DFT results

formula & case & theory & remark & XPS chemical shift ΔEb of the O 1s level relative to its mean in the defect-free film [eV] \\
\hline
InGaZnO₄ quenched into the amorphous state at 3 K ps⁻¹ & O atom (neighbours Ga at 1.84 Å (which has 4 O), Ga at 1.97 Å (5 O), In at 2.15 Å (6 O)), defect-free, quenched sample 8 & LAK ΔSCF on r2SCAN geometries & not checked against measurements; a learned potential made the glass & -0.46 \\